Simulation summary

* C6H5AlO6P2 (No. 14): r2SCAN+rVV10 shifted to the HSE06 gap direct-transition absorption onset at α = 1 × 10⁴ cm⁻¹ 4.99 eV, calculated optical absorption onset relative to E_g 0.01 eV, direct-transition absorption onset at α = 10 × 10⁴ cm⁻¹ 5.07 eV, direct contribution to the absorption coefficient at 589 nm 0.00 per μm, ideal PCE at 0.5 μm absorber thickness (direct transitions only) 0.0 %
* HgCsIBr2 (No. 11): r2SCAN+rVV10 shifted to the HSE06 gap direct-transition absorption onset at α = 1 × 10⁴ cm⁻¹ 3.21 eV, calculated optical absorption onset relative to E_g 0.03 eV, direct-transition absorption onset at α = 10 × 10⁴ cm⁻¹ 3.64 eV, direct contribution to the absorption coefficient at 589 nm 0.00 per μm, ideal PCE at 0.5 μm absorber thickness (direct transitions only) 2.7 %
* LaSbO4 (No. 88): r2SCAN shifted to the HSE06 gap direct-transition absorption onset at α = 1 × 10⁴ cm⁻¹ 4.60 eV, calculated optical absorption onset relative to E_g 0.01 eV, direct-transition absorption onset at α = 10 × 10⁴ cm⁻¹ 5.16 eV, direct contribution to the absorption coefficient at 589 nm 0.00 per μm, ideal PCE at 0.5 μm absorber thickness (direct transitions only) 0.0 %
* MgTlKBr4 (No. 11): r2SCAN+rVV10 shifted to the HSE06 gap direct-transition absorption onset at α = 1 × 10⁴ cm⁻¹ 5.14 eV, calculated optical absorption onset relative to E_g 0.17 eV, direct-transition absorption onset at α = 10 × 10⁴ cm⁻¹ 5.35 eV, direct contribution to the absorption coefficient at 589 nm 0.00 per μm, ideal PCE at 0.5 μm absorber thickness (direct transitions only) 0.0 %
* C10H5F5Fe (P21/m): r2SCAN+rVV10 shifted to the HSE06 gap direct-transition absorption onset at α = 1 × 10⁴ cm⁻¹ 5.87 eV, calculated optical absorption onset relative to E_g 0.97 eV, direct-transition absorption onset at α = 10 × 10⁴ cm⁻¹ 6.04 eV, direct contribution to the absorption coefficient at 589 nm 0.00 per μm, ideal PCE at 0.5 μm absorber thickness (direct transitions only) 0.0 %
* Ag2ZnI4 (Pmn21): r2SCAN+rVV10 shifted to the HSE06 gap direct-transition absorption onset at α = 1 × 10⁴ cm⁻¹ 3.28 eV, calculated optical absorption onset relative to E_g 0.08 eV, direct-transition absorption onset at α = 10 × 10⁴ cm⁻¹ 4.29 eV, direct contribution to the absorption coefficient at 589 nm 0.00 per μm, ideal PCE at 0.5 μm absorber thickness (direct transitions only) 2.4 %
* C10H12BrNO4 (No. 2): r2SCAN+rVV10 shifted to the HSE06 gap direct-transition absorption onset at α = 1 × 10⁴ cm⁻¹ 4.13 eV, calculated optical absorption onset relative to E_g 0.03 eV, direct-transition absorption onset at α = 10 × 10⁴ cm⁻¹ 4.16 eV, direct contribution to the absorption coefficient at 589 nm 0.00 per μm, ideal PCE at 0.5 μm absorber thickness (direct transitions only) 0.0 %
* PaMg2K3Se6 (No. 12): r2SCAN+rVV10 shifted to the HSE06 gap direct-transition absorption onset at α = 1 × 10⁴ cm⁻¹ 3.14 eV, calculated optical absorption onset relative to E_g 0.26 eV, direct-transition absorption onset at α = 10 × 10⁴ cm⁻¹ 3.29 eV, direct contribution to the absorption coefficient at 589 nm 0.00 per μm, ideal PCE at 0.5 μm absorber thickness (direct transitions only) 3.2 %